Calculated properties

Q: What does PBEsol give for FeCoNi (space group I4mm)?
A: The lattice constant a is 2.453 Å, the cell length c is 10.62 Å, the crystallographic density D_x is 9.012 g/cm^3 and the ⟨d_NN⟩ is 2.449 Å.

Task: estimate the r2SCAN result for double perovskite AgCl₆Rb₂Sb (ε_biax = +1.2% in the (111) plane).
Answer: lattice constant a 10.65 Å, crystallographic density D_x 3.378 g/cm^3, ⟨d_NN⟩ 2.864 Å, shortest Ag nearest-neighbour distance 2.680 Å, longest Ag bond length in the first coordination shell 2.680 Å and ε_⊥ (normal to the (111) plane) -1.446 %

Task: estimate the PBE result for As₂Ga₃Sb (space group Cm) (-0.8% [001] uniaxial strain).
Answer: lattice constant a 21.72 Å, b 4.201 Å, cell length c 7.193 Å, crystallographic density D_x 5.149 g/cm^3, ⟨d_NN⟩ 2.523 Å and shortest Ga nearest-neighbour distance 2.471 Å

Q: What does PBE give for CdHgSeTe (space group P3m1)?
A: The lattice constant a is 4.548 Å, the cell length c is 7.452 Å, the crystallographic density D_x is 6.463 g/cm^3 and the ⟨d_NN⟩ is 2.753 Å.

Q: What does r2SCAN give for WMo7N8 (space group P3m1) (-0.5% biaxial strain in the (0001) plane)?
A: The lattice constant a is 5.710 Å, the cell length c is 5.659 Å, the crystallographic density D_x is 10.06 g/cm^3, the ⟨d_NN⟩ is 2.138 Å, the shortest N nearest-neighbour distance is 2.111 Å and the longest N bond length in the first coordination shell is 2.215 Å.

Q: What does PBE+U give for Au₂CrF₆Tl (space group Fm-3m)?
A: The lattice constant a is 8.814 Å.

Q: What does rev-vdW-DF2 give for NiBrI (space group R3m) (+2% biaxial strain in the (0001) plane)?
A: The lattice constant a is 3.873 Å, the cell length c is 18.11 Å, the crystallographic density D_x is 5.622 g/cm^3, the ⟨d_NN⟩ is 2.642 Å, the shortest Ni nearest-neighbour distance is 2.617 Å and the longest Ni bond length in the first coordination shell is 2.690 Å.

Task: estimate the PBEsol result for HfSi₄Ti₂Zr (space group Pmmm).
Answer: lattice constant a 3.737 Å, b 4.435 Å, cell length c 7.595 Å, crystallographic density D_x 6.303 g/cm^3 and ⟨d_NN⟩ 2.627 Å